First-principles data

Compound, Case, Method, Switched charge density along c divided by two (Ps) [μC cm⁻²], Mean anion displacement relative to the cations [angstrom], Effective anion charge averaged over the switching path [e]
w-GaN:Sc with Sc at 45.8% of cation sites, "stress-free, one Ga26Sc22N48 SQS, homogeneous ferroelectric reversal along the path through the layered-hexagonal nonpolar reference", r²SCAN+rVV10, 107.4, 1.102, -3.06